Calculated properties

CrV2O5 (Cc) was studied in r²SCAN+U, where its G equals 98.3 GPa, its elastic modulus (E) equals 256 GPa, its Poisson's ratio ν equals 0.30, its D_calc equals 4.78 g/cm³, its bulk modulus B equals 214 GPa and its universal elastic anisotropy index equals 0.27.
Ba2CaPtO6 (Fm-3m) was studied in r²SCAN, where its G equals 63.9 GPa, its elastic modulus (E) equals 163 GPa, its Poisson's ratio ν equals 0.27, its D_calc equals 6.86 g/cm³, its bulk modulus B equals 121 GPa and its universal elastic anisotropy index equals 0.42.
Within r²SCAN+rVV10, LaMg5Sb4 (P-3m1) is found to have a G of 20.5 GPa, an elastic modulus (E) of 54.0 GPa, a Poisson's ratio ν of 0.32, a D_calc of 4.53 g/cm³, a bulk modulus B of 49.7 GPa and a universal elastic anisotropy index of 0.23.
Hf6CN (P-31c) was studied in r²SCAN, where its G equals 75.5 GPa, its elastic modulus (E) equals 195 GPa, its Poisson's ratio ν equals 0.29, its D_calc equals 12.8 g/cm³, its bulk modulus B equals 154 GPa and its universal elastic anisotropy index equals 0.31.
cobalt monogermanide (P6/mmm) was studied in r²SCAN, where its G equals 106 GPa, its elastic modulus (E) equals 265 GPa, its Poisson's ratio ν equals 0.25, its D_calc equals 8.11 g/cm³, its bulk modulus B equals 178 GPa and its universal elastic anisotropy index equals 0.08. Measurements on CoGe (Ni3Sn4 type, C2/m) find a density of 8.24 g/cm³ (pycnometric).
Hf2Ni12Si7 (P-3) was studied in r²SCAN, where its G equals 73.8 GPa, its elastic modulus (E) equals 197 GPa, its Poisson's ratio ν equals 0.33, its D_calc equals 8.21 g/cm³, its bulk modulus B equals 197 GPa and its universal elastic anisotropy index equals 0.62.
ScMgRhZn (F-43m) was studied in r²SCAN, where its G equals 39.0 GPa, its elastic modulus (E) equals 104 GPa, its Poisson's ratio ν equals 0.33, its D_calc equals 5.96 g/cm³, its bulk modulus B equals 103 GPa and its universal elastic anisotropy index equals 0.89.
Within r²SCAN, VMn2Co5 (I4/mmm) is found to have a G of 106 GPa, an elastic modulus (E) of 262 GPa, a Poisson's ratio ν of 0.24, a D_calc of 8.01 g/cm³, a bulk modulus B of 165 GPa and a universal elastic anisotropy index of 0.45.
Within r²SCAN, LaScCu3 (Cmcm) is found to have a G of 17.1 GPa, an elastic modulus (E) of 47.7 GPa, a Poisson's ratio ν of 0.40, a D_calc of 6.42 g/cm³, a bulk modulus B of 73.3 GPa and a universal elastic anisotropy index of 0.78.
Within r²SCAN+U, honeycomb layered Na3Co2SbO6 is found to have a G of 66.3 GPa, an elastic modulus (E) of 166 GPa, a Poisson's ratio ν of 0.25, a D_calc of 5.05 g/cm³, a bulk modulus B of 111 GPa and a universal elastic anisotropy index of 0.18.
Within r²SCAN, ThGa (Pnma) is found to have a G of 46.6 GPa, an elastic modulus (E) of 117 GPa, a Poisson's ratio ν of 0.26, a D_calc of 9.70 g/cm³, a bulk modulus B of 79.5 GPa and a universal elastic anisotropy index of 0.30.
VIr3 (P63/mmc) was studied in r²SCAN, where its G equals 204 GPa, its elastic modulus (E) equals 512 GPa, its Poisson's ratio ν equals 0.26, its D_calc equals 18.9 g/cm³, its bulk modulus B equals 350 GPa and its universal elastic anisotropy index equals 0.14.
CuSnF6 (P-1) was studied in r²SCAN, where its G equals 23.1 GPa, its elastic modulus (E) equals 54.2 GPa, its Poisson's ratio ν equals 0.17, its D_calc equals 4.68 g/cm³, its bulk modulus B equals 22.8 GPa and its universal elastic anisotropy index equals 3.1.
Within r²SCAN, HfRh3Zn2 (P-3m1) is found to have a G of 78.9 GPa, an elastic modulus (E) of 209 GPa, a Poisson's ratio ν of 0.32, a D_calc of 11.8 g/cm³, a bulk modulus B of 197 GPa and a universal elastic anisotropy index of 0.30.
SrCaP2 (P-62m) was studied in r²SCAN+rVV10, where its G equals 33.7 GPa, its elastic modulus (E) equals 83.6 GPa, its Poisson's ratio ν equals 0.24, its D_calc equals 3.03 g/cm³, its bulk modulus B equals 53.8 GPa and its universal elastic anisotropy index equals 0.05.
Y5Co4 (C2/m) was studied in r²SCAN, where its G equals 19.8 GPa, its elastic modulus (E) equals 53.5 GPa, its Poisson's ratio ν equals 0.35, its D_calc equals 5.73 g/cm³, its bulk modulus B equals 57.6 GPa and its universal elastic anisotropy index equals 3.8.